1. hexagonal close-packed Ru, Ru-vacancy-assisted migration of Ru-site Cu, path: the lowest for long-range travel: r2SCAN meta-GGA (remark: the same calculation in PBEsol missed its lab check) migration volume ΔVm = ∂Em/∂P 1.7 Å3, strain derivative of the migration barrier for biaxial strain in the (001) plane (tensile positive) -50 meV/%, (∂Em/∂ε)_min over orientations, uniaxial stress along [100], tension positive -45 meV/%, largest (most positive) strain coefficient of the migration energy among orientations, under uniaxial tension along [100] 33 meV/%
2. HfZrO4 [Pc], Fe migration by the interstitial mechanism, an ordered alloy, path: the lowest for long-range travel along one line, charge 0: DFT (PBEsol) (remark: a rival form or path lies close; not checked against measurements) migration volume ΔVm = ∂Em/∂P 2.4 Å3
3. diamond (C), C-vacancy-assisted migration of C-site In, path: the lowest for long-range travel, charge +1: HSE06 hybrid DFT (remark: the same calculation in r2SCAN missed its lab check) migration volume ΔVm = ∂Em/∂P 7.2 Å3, biaxial strain sensitivity of the activation energy for migration, (001) plane, tension positive, signed minimum over orientations -462 meV/%, rate of change of the diffusion barrier with equibiaxial tensile strain in the (001) plane, highest value over orientations -304 meV/%, (∂Em/∂ε)_min over orientations, uniaxial stress along [110], tension positive -583 meV/%, largest (most positive) strain coefficient of the migration energy among orientations, under uniaxial tension along [110] 126 meV/%
4. diamond cubic Si [Fd-3m], N migration by the interstitial mechanism, path: the lowest for long-range travel, charge -1: r2SCAN meta-GGA (remark: this method missed its lab check) migration volume ΔVm = ∂Em/∂P -8.3 Å3, biaxial strain sensitivity of the activation energy for migration, (001) plane, tension positive, signed minimum over orientations -46 meV/%, rate of change of the diffusion barrier with equibiaxial tensile strain in the (001) plane, highest value over orientations 282 meV/%, (∂Em/∂ε)_min over orientations, uniaxial stress along [110], tension positive -21 meV/%, largest (most positive) strain coefficient of the migration energy among orientations, under uniaxial tension along [110] 207 meV/%